In on Al's site near the interface of amorphous Al2O3 on amorphous InGa3Zn2O8, 0.0 Å into the amorphous InGa3Zn2O8 from interface 2, at a site bonded to 4 O / r2SCAN meta-GGA (remark: one site in one model; shallow levels aren't counted) / equilibrium trap charge state with E$_{F}$ at E$_{v}$ of a-InGa$_{3}$Zn$_{2}$O$_{8}$: 1 e / stable charge state at the CBM of amorphous InGa$_{3}$Zn$_{2}$O$_{8}$: 0.00 e
interstitial oxygen near the interface between amorphous HfO$_{2}$ and the underlying amorphous InGa$_{3}$Zn$_{2}$O$_{8}$, 0.4 Å into the amorphous InGa3Zn2O8 from interface 2, bonded to 1 Ga + 1 Hf + 1 O at charge 0, bonded to 1 Ga + 2 Hf + 1 Zn at charge -2 / r2SCAN meta-GGA (remark: one site in one model; shallow levels aren't counted) / equilibrium trap charge state with E$_{F}$ at E$_{v}$ of a-InGa$_{3}$Zn$_{2}$O$_{8}$: 0.00 e / stable charge state at the CBM of amorphous InGa$_{3}$Zn$_{2}$O$_{8}$: -2 e